Calculated properties

r2SCAN run on carbon (C) in #227, in uniaxial strain normal to (110), lateral lattice held (remark: past the first instability in r2SCAN) finished: effective elastic modulus of the slowest sound wave at tensile strain ε = 21% = -108.5 GPa
r2SCAN run on tungsten monocarbide (WC) in #187, WC-type structure, in tension along [2-1-10], other stresses relaxed finished: effective elastic modulus of the slowest sound wave at tensile strain ε = 20% = 49.2 GPa